W2TaSe2S4 (space group No. 156) was studied in r2SCAN+rVV10, where its field gradient Vzz (Ta) equals -16.9 ×10²¹ V/m², its field gradient's asymmetry (Ta) equals 0.00, its quadrupole coupling size (Ta) equals 1295 MHz and its highest NQR line (Ta) equals 278 MHz.

Within r²SCAN, InPt4Pr (space group No. 216) (remark: metallic, and in good metals electrons carry most of the heat) is found to have a bulk over shear modulus of 3.28, a longitudinal sound speed of 3.93 km/s, a transverse sound speed of 1.83 km/s, a mean sound speed of 2.06 km/s, a Debye temperature of 231 K and a minimum lattice thermal conductivity of 0.60 W/(m K).

Zr6Tl4CCl18 (space group No. 12) was studied in r2SCAN+rVV10, where its calculated least direct gap with spin-orbit coupling equals 1.44 eV.

Within r²SCAN, HfInS2 (space group No. 160) is found to have a field gradient Vzz (In) of 16.9 ×10²¹ V/m², a field gradient's asymmetry (In) of 0.00, a quadrupole coupling size (In) of 315 MHz, a highest NQR line (In) of 52.5 MHz, a field gradient Vzz (Hf) of -5.20 ×10²¹ V/m² and a field gradient's asymmetry (Hf) of 0.00.

GaAgTe3 (space group No. 15) was studied in r2SCAN+rVV10, where its energy of formation equals -0.15 eV/atom.

Within r²SCAN, Cu4RbSe3 (space group No. 123) is found to have a reflectance (450 nm) of 21 %, a reflectance (550 nm) of 22 %, a reflectance (633 nm) of 18 % and a reflectance (650 nm) of 18 %.

Mn2Co2NiPtGa2 (space group P-4m2) was studied in r²SCAN, where its quadrupole coupling size (Ni) equals 0.916 MHz, its highest NQR line (Ni) equals 0.458 MHz, its field gradient Vzz (Ga) equals 1.23 ×10²¹ V/m², its field gradient's asymmetry (Ga) equals 0.62, its quadrupole coupling size (Ga) equals 5.10 MHz and its highest NQR line (Ga) equals 2.71 MHz.

Within r2SCAN+rVV10 shifted to the HSE06 gap, C19H14FNO2 (space group No. 2) is found to have a refractive index at long wavelengths of 1.85, an electronic permittivity of 3.41, a refractive index at 589 nm of 1.94, a birefringence at long wavelengths of 0.373, a birefringence at 589 nm of 0.499 and a Abbe number of 10.

Within r2SCAN+rVV10, MgErTlBr6 (space group No. 163) is found to have an electrons per atom (filled shells, Tl 6s) of 2.0, a band centre from the valence band top (filled shells, Tl 6s) of -3.26 eV, an electrons per atom (filled shells, Tl 6p) of 0.8, an electrons per atom (filled shells, Er 5d) of 1.7, an electrons per atom (filled shells, Br 4p) of 5.5 and a band centre from the valence band top (filled shells, Br 4p) of -1.87 eV.

The 119Sn Mössbauer resonance in SnGa4Mg (space group No. 2) was studied in r²SCAN, where its isomer shift against CaSnO3 or SnO2 (Sn) equals 2.61 mm/s, its quadrupole splitting (Sn) equals 0.62 mm/s, its field gradient Vzz (Sn) equals -7.02 ×10²¹ V/m² and its field gradient's asymmetry (Sn) equals 0.63.

Within r²SCAN, Cs2U3O14Te2 (space group No. 2) is found to have an electron density of states mass of 23 m_e, an effective density of conduction states at 300 K of 2.7e+21 per cm³, a distance to the next conduction band of 0.00 eV, a hole mass of 7.0 m_e, a hole density of states mass of 5.1 m_e and an effective density of valence states at 300 K of 2.9e+20 per cm³.

CrRh6Pd (space group P4/mmm) was studied in r²SCAN, where its net moment equals 0.06 μB/atom.

Within HSE, Tl2SiSe2S (space group No. 12) is found to have a calculated least direct gap of 2.21 eV, a calculated band gap with spin-orbit coupling of 2.02 eV and a calculated least direct gap with spin-orbit coupling of 2.04 eV.

Within r2SCAN shifted to the HSE06 gap, ytterbium(II) chloride (YbCl2) (space group No. 61) is found to have a refractive index at long wavelengths of 1.84, an electronic permittivity of 3.37, a refractive index at 589 nm of 1.88, a birefringence at long wavelengths of 0.008, a birefringence at 589 nm of 0.009 and a Abbe number of 23.

Ga6CuBa (space group No. 123) was studied in r²SCAN, where its elastic constant (C11) equals 106 GPa, its elastic constant (C12) equals 41.5 GPa, its elastic constant (C13) equals 38.5 GPa, its elastic constant (C33) equals 138 GPa, its elastic constant (C44) equals 43.9 GPa and its elastic constant (C66) equals 35.9 GPa.

Ga2Cu2Sr (space group No. 139) was studied in r²SCAN, where its absorption of a small sphere in water (400 to 700 nm) equals 26 μm²/μm³ and its absorption of a small sphere in water (700 to 1350 nm) equals 3.3 μm²/μm³.

Li2ZnSe2 (space group P3m1) was studied in r2SCAN+rVV10, where its nearest neighbours (Li–Se) equals 2.45 Å and its nearest neighbours (Zn–Se) equals 2.46 Å.

IrI2F2 (space group No. 65) was studied in r2SCAN+rVV10, where its states at Fermi level with spin-orbit coupling equals 0.29 per eV per atom.

WAl3 (space group C2/m) was studied in r²SCAN, where its interband ε2 (0.5 eV) equals 11, its interband ε2 (0.75 eV) equals 12, its interband ε2 (1 eV) equals 14, its interband ε2 (1.25 eV) equals 15, its interband ε2 (1.5 eV) equals 18 and its interband ε2 (2 eV) equals 18.

Zr2TeSe3 (space group No. 9) was studied in r2SCAN+rVV10, where its hole density of states mass equals 0.63 m_e, its effective density of valence states at 300 K equals 1.3e+19 per cm³ and its distance to the next valence band equals 0.01 eV.

CaYPdAu (space group Amm2) was studied in r²SCAN, where its elastic constant (C11) equals 103 GPa, its elastic constant (C12) equals 62.6 GPa, its elastic constant (C13) equals 62.5 GPa, its elastic constant (C22) equals 89.7 GPa, its elastic constant (C23) equals 46.6 GPa and its elastic constant (C33) equals 110 GPa.

DyPbTlCl6 (space group No. 163) was studied in r2SCAN+rVV10, where its distance to the next valence band equals 0.00 eV.

Ti5MoGa3 (space group P63/mcm) was studied in r²SCAN, where its electrons per atom (filled shells, Ga 4p) equals 2.6 and its band centre from the Fermi level (filled shells, Ga 4p) equals -2.61 eV.

AlZnZr6 (space group No. 123) was studied in r²SCAN, where its volume equals 20.7 Å³/atom.

Within r²SCAN, Sc4P3S (space group No. 65) is found to have a unscreened plasma energy of free electrons of 4.10 eV, a lowest plasmon of 18.18 eV, a sunlight absorbed by an opaque piece of 61 %, a daylight through a 10 nm film of 41 %, a width of hyperbolic range of 0.00 eV and a mean interband ε2 from 800 to 2500 nm of 2.8.

InCu2Er2 (space group No. 127) was studied in r²SCAN, where its interband ε2 (3 eV) equals 11 and its interband ε2 (5 eV) equals 5.8.

Within r²SCAN, AlCu6Ba12 (space group No. 204) is found to have a log moment slope with log volume of 0.64 and a hydrostatic bulk modulus of 14.5 GPa.

NaBiWO8S (space group No. 82) was studied in r2SCAN + SOC, where its valence spin splitting equals 0.00 meV, its valence spin splitting coefficient α equals 0.09 eV Å and its conduction spin splitting equals 400 meV.

Within r²SCAN, Au4ZrSc (space group No. 123) is found to have an absorption of a small sphere in water (400 to 700 nm) of 13 μm²/μm³ and an absorption of a small sphere in water (700 to 1350 nm) of 4.6 μm²/μm³.

GaSc3CN (space group No. 164) was studied in r²SCAN, where its states at the Fermi level per eV per atom of its element (Sc 3d) equals 0.41, its states at the Fermi level per eV per atom of its element (Ga 4s) equals 0.078, its states at the Fermi level per eV per atom of its element (Ga 4p) equals 0.56, its states at the Fermi level per eV per atom of its element (C 2p) equals 0.64 and its states at the Fermi level per eV per atom of its element (N 2p) equals 0.028.

Within r²SCAN, Al3CrHf2 (space group No. 194) is found to have a magnetisation of 0.26 T and a spin polarisation at Fermi level of -3 %.

Within r²SCAN, ZnIr6Sc5 (space group No. 71) is found to have an absorption of a small sphere in water (400 to 700 nm) of 21 μm²/μm³ and an absorption of a small sphere in water (700 to 1350 nm) of 4.4 μm²/μm³.